Formula  Functional  Remark  E_exch, barrier for swapping with a top-layer atom [eV]
W monomer on Al(111) with a quarter of the first-layer atoms replaced by Ru  RPBE  not checked against measurements; the search for paths was incomplete; a lower route may have been missed; a lower site may have been missed; the adatom is metastable, as it's lower once it enters or rearranges the surface; a saddle lies slightly off the traced path; the adatom is partly embedded, or the surface buckles under it; probably depends on the cell's size; functionals disagree on its spin; the added element's arrangement is assumed  0.097